Simulation summary

YHfOF5 in Pmc2_1 by r2SCAN meta-GGA -> magnetic moment per atom 0.0 μB/atom
MgSi5P2 in P-4m2 by r²SCAN+rVV10 -> ρ_calc 2.30 g/cm³, energy relative to competing phases 62 meV/atom, cohesive energy (E_coh) 4.32 eV/atom
AgZn2InSe4 in I-4 by HSE06 hybrid DFT -> ω_max(Γ) in HSE06 without LO-TO splitting 212 cm⁻¹, maximum IR mode intensity calculated with HSE06 505 km/mol per formula unit, volume-normalized sum of all IR mode intensities calculated with HSE06 6.54 km/mol per Å³, strongest IR line intensity normalized to the sum of all IR intensities, calculated with HSE06 38 %, ν (strongest IR line, HSE06) 198 cm⁻¹
rock salt titanium carbide in Fm-3m by Meep, on r²SCAN -> extinction ratio of the wire grid at 365 nm 31.8 dB, TM transmittance of the wire-grid polarizer at 365 nm 65 %